## ordered EuS0.5Te0.5 in P4/mmm, no. 123
HSEsol results
largest single-site spin moment (m_max): 6.917 Bohr magnetons

## NaCoAlF6 in P321
PBE+U results
largest single-site spin moment (m_max): 2.820 Bohr magnetons